Computed values

According to r2SCAN, AcTaO4 (space group P2/c) has a formation energy of -3.51 eV per atom.
At the r2SCAN+rVV10 level, GdBi11Ge12Te36 (space group P3) shows a formation energy of -0.22 eV per atom.
According to r2SCAN0, Ba7Ca16BeBr48 (space group P31m) has a formation energy of -2.39 eV per atom.
At the r2SCAN level, Cr4C3N (space group P-6m2) shows a formation energy of -0.11 eV per atom.
At the rev-vdW-DF2 level, Rb2Li3CuSeS2 (space group C2/m) shows a formation energy of -1.07 eV per atom.
According to HSE06, Mg23RuMo8O48 (space group R3) has a formation energy of -2.39 eV per atom.
At the HSEsol level, LiTaO2 (space group P6_3/mmc) shows a formation energy of -2.56 eV per atom.
According to r2SCAN, La4Nd2O9 (space group C2/m) has a formation energy of -3.66 eV per atom.
At the r2SCAN+U level, Ni2SiO4 (space group Imma) shows a formation energy of -2.05 eV per atom. In experiments on Ni2SiO4 (orthorhombic, Pnma), the formation enthalpy is -1400.8 kJ/mol (298 K).
According to r2SCAN, KRh2P2 (space group I4/mmm) has a formation energy of -0.85 eV per atom.
At the r2SCAN level, ordered CaHf0.75Ti0.25O3 (space group R-3) shows a formation energy of -3.56 eV per atom.
According to r2SCAN+rVV10, CdBeS2 (space group Pna2_1) has a formation energy of -0.99 eV per atom.
At the r2SCAN level, Tb5ZrN6 (space group P6_3/mmc) shows a formation energy of -1.90 eV per atom.
According to r2SCAN, FeO (space group C2/m) has a formation energy of -1.22 eV per atom. As measured, FeO (Fm-3m) has a formation enthalpy of -64.3 kcal/mol, or -1.39 eV/atom (291 K).
At the LDA level, Ti4Ta2Sn3C4 (space group P-6m2) shows a formation energy of -0.77 eV per atom.
At the r2SCAN+rVV10 level, RbSbO3 (space group R-3) shows a formation energy of -1.80 eV per atom.